Computed values

[harmonic transition-state theory on optB88-vdW//rev-vdW-DF2] reaction Ru(CH2CHCH2)2(cod)* → Ru(CH2CHCH2)(CH2CHCH)(cod)* + H* on Ru(0001) precovered with 7.5 O per nm², 1.59 nm² cell, cod: 1,5-cyclooctadiene (remark: the same calculation in rev-vdW-DF2 missed its lab check on clean surfaces' barriers; any barrier to entering the layer is left out; may be too fast, as any rise to the separated fragments isn't counted): base-10 logarithm of the reaction probability per incident gas molecule at 300 °C, if not blocked by the layer = 0.0
[harmonic transition-state theory on r²SCAN+rVV10//rev-vdW-DF2] conversion of surface-bound Mo((CH3)3CN)2Cl2 into Mo(CH3C(CH2)(CH3)N)((CH3)3CN)Cl2* and an adsorbed H atom on a (110) molybdenum surface with 11.4 coadsorbed Si atoms per nm², 1.75 nm² cell (remark: the same calculation in rev-vdW-DF2 missed its lab check on clean surfaces' barriers; the surface itself rearranges; may be too fast, as any rise to the separated fragments isn't counted): log10 of the reactive sticking coefficient at 300 °C = 0.0
[harmonic transition-state theory on r²SCAN+rVV10//rev-vdW-DF2] reaction Rh(C2H4)2(Cp)* → Rh(C2H4)(Cp)* + C2H4* on Rh(111) precovered with 5.1 O per nm², 1.57 nm² cell (remark: the same calculation in rev-vdW-DF2 missed its lab check on clean surfaces' barriers; any barrier to entering the layer is left out; only an estimate, as no saddle converged; the slab's lower magnetic state isn't used; may be too fast, as any rise to the separated fragments isn't counted): base-10 logarithm of the reaction probability per incident gas molecule at 300 °C, if not blocked by the layer = -1.3
[harmonic transition-state theory on rev-vdW-DF2] CH3CH2OH* → CH3CH2O* + H* on Ir(111) precovered with 7.8 CO/nm², 1.03 nm² cell (remark: this method missed its lab check on clean surfaces' barriers; the layer rearranges into a higher form than its reference, and a lower one may exist; any barrier to entering the layer is left out): base-10 logarithm of the reaction probability per incident gas molecule at 300 °C, if not blocked by the layer = -5.2